DFT results

crystal  space group  functional  ΔHf [eV per atom]
triclinic MgPbSeS  P1, No. 1  hybrid DFT (HSE06)  -1.0
tetragonal LaPdZnGe2  I-4m2, No. 119  DFT-PBEsol  -0.8
orthorhombic Ba2SrF6  Immm, No. 71  r2SCAN+rVV10  -4.2
tetragonal ordered IrNiGe0.5Si0.5  P4mm, No. 99  MACE-MPA-0 (machine-learned potential)  -0.3